Task: estimate the PBEsol result for the (100) face of Ir2NbTiY (I-4m2) (4.3 Å thin film).
Answer: work function 4.00 eV

Q: What does TM give for the (11-20) face of GaPtTi (P63/mmc) (6.5 Å thin film)?
A: The work function is 4.81 eV.

Task: estimate the r2SCAN result for a (100)-oriented slab of Pd4SrSi4 (approximately 8 Å thick, indexed in the ordered unit cell, with Ni on the outermost Pd sites).
Answer: work function 4.21 eV

Q: What does PBEsol give for the (101) face of Zn2Cu4Y (I4/mmm) (7.8 Å thin film)?
A: The work function is 4.66 eV.

Q: What does r2SCAN+SOC give for the (110) face of AlIr3V2 (P4/mmm) (3.9 Å thin film)?
A: The work function is 4.85 eV.

Q: What does HSE06 give for the (110) face of CoRhHfSc (F-43m) (4.5 Å thin film)?
A: The work function is 3.81 eV.

Q: What does SCAN+rVV10 give for the (100) face of NiCoMo2 (I4/mmm) (3.7 Å thin film) (remark: doubtful)?
A: The work function is 4.31 eV.

Task: estimate the r2SCAN+SOC result for the (010) surface of NbCuSn (Pnma) (7.8 Å film).
Answer: work function 4.26 eV